Calculated properties

Task: estimate the r2SCAN result for Rb substituting for K in KCuH3 in I4/mcm (1 in 8).
Answer: substitution energy 0.16 eV

Task: estimate the PBEsol result for Cu substituting for Be in BeCo in Pm-3m (1 in 16).
Answer: substitution energy 1.87 eV

Task: estimate the SevenNet-l3i5 (machine-learned potential) result for O_N (site 4 of 6) in ordered In0.5Al0.5N in Cm (1 of 18 replaced).
Answer: substitution energy -2.38 eV

Task: estimate the MACE-MPA-0 (machine-learned potential) result for Cl_S (next to 3 Zr) in ZrMoS4 in P-6m2 (1-in-16 doping, with -1.6% equibiaxial strain parallel to (0001)) (remark: doubtful: it includes the strain energy of another functional's geometry).
Answer: substitution energy -1.13 eV

Task: estimate the rVV10 result for C_P in BP in R3m (1 of 25 replaced) (remark: doubtful).
Answer: substitution energy 0.91 eV

Task: estimate the r2SCAN+SOC result for Bi substituting for Pb in ScPb2TaO6 in Amm2 (1 in 6) (remark: doubtful: it includes the strain energy of another functional's geometry).
Answer: substitution energy 2.08 eV

Q: What does PBEsol give for Zr substituting for Li in Li in Im-3m (1 in 54)?
A: The substitution energy is 1.98 eV.

Task: estimate the LDA result for Cd_Cu in CuInO2 in C2/m (1-in-9 doping, with +0.75% equibiaxial strain parallel to (11-20)) (remark: doubtful: it includes the strain energy of another functional's geometry).
Answer: substitution energy -0.04 eV